optB88-vdW//rev-vdW-DF2 run on SiH3SiH2* → SiH3* + SiH2* on the Ni/Si-terminated NiSi(010) surface (b < a < c) (remark: not checked against measurements; a pose with a barely broken bond is lower) finished: surface reaction energy ΔE, each adsorbate in its own cell = -0.46 eV
RPBE//rev-vdW-DF2 run on reaction Ir(cod)(Cp)* + O* → Ir(cyclo[CCHCHCHCH])(cod)* + OH* on Ir(211), cod: 1,5-cyclooctadiene (remark: this method puts whole depositions too far uphill; an adsorbate's ring lies on the surface, and has nearly left its metal) finished: surface reaction energy ΔE, each adsorbate in its own cell = -0.98 eV
rev-vdW-DF2 run on decomposition of surface-bound N2O to surface-bound NO and N on Ru(0001) with 5.9 coadsorbed CH3 per nm², 1.02 nm² of surface per periodic cell (remark: not checked against measurements) finished: surface reaction energy ΔE, each adsorbate in its own cell = -2.06 eV
RPBE//rev-vdW-DF2 run on elimination of one N(CH3)2 ligand from surface-bound Al(N(CH3)2)2(ethylcyclopentadienyl), leaving Al(N(CH3)2)(ethylcyclopentadienyl)* and N(CH3)2* on the Al-terminated (10-11) face of Ni2Al3 (remark: this method puts whole depositions too far uphill; an adsorbate's ring lies on the surface, and has nearly left its metal) finished: surface reaction energy ΔE, each adsorbate in its own cell = -0.55 eV